Q: What does r²SCAN+rVV10//rev-vdW-DF2 give for CC(C)O* dissociation into CCO* and C* on Mo(321) (remark: not checked against measurements)?
A: The reaction energy with each species adsorbed separately is -0.33 eV.

Task: estimate the optB88-vdW//rev-vdW-DF2 result for the reaction Rh(acac)2* + O* → Rh(acac)* + CH3C(O)2CHC(CH3)O* on Rh(111) (acac: acetylacetonate) (remark: this method puts whole depositions too far uphill).
Answer: reaction energy with each species adsorbed separately 1.65 eV

Task: estimate the RPBE//rev-vdW-DF2 result for CH₃OH* → CH₃O* + H* on EtCp-precovered Ru(0001) (1.9 EtCp/nm²) (lateral cell area: 1.59 nm²) (remark: not checked against measurements).
Answer: reaction energy with each species adsorbed separately -0.26 eV

Q: What does RPBE//rev-vdW-DF2 give for the dissociation of adsorbed CH₃CC(O)CCHCHC into adsorbed CH₂CC(O)CCHCHC and H on Ir(111) (remark: not checked against measurements)?
A: The reaction energy with each species adsorbed separately is -0.29 eV.